Simulation summary

We ran GGA-PBEsol on interstitial Zn in wurtzite AlN (P63mc) (in the lowest form on its migration path) (remark: a rival form or path lies close; not checked against measurements) and found that its lowest principal elastic dipole moment at charge 0 (positive sign: defect expands the lattice) is 12.4 eV, its P_2 (q = 0), elastic dipole tensor eigenvalue with P_1 ≤ P_2 ≤ P_3 (positive for expansion) is 18.9 eV and its largest eigenvalue of the defect force-dipole tensor at charge 0 (positive when the defect expands the lattice) is 31.6 eV.
We ran r2SCAN+rVV10 on a tetragonal P4mm BaTiO3(001) ferroelectric capacitor with Al(001) electrodes under short-circuit boundary conditions (16 cation planes thick, ending in TiO2 below and BaO above, fcc Al strained to fit the film, abrupt single-domain model, polarized away from the top interface, at the interface that the polarization points toward) (remark: not checked against measurements; an electrode reconstructed) and found that its d(outermost film cations–first electrode plane) is 2.03 Å, its intralayer buckling of the electrode's 1st layer is 0.01 Å, its electrode Bader charge (half nearest the interface) is 6.14 e/nm², its mean O Bader charge (outermost O sites of the film) is -1.47 e and its maximum protrusion of film oxygen beyond the film's outermost cations is 0.14 Å.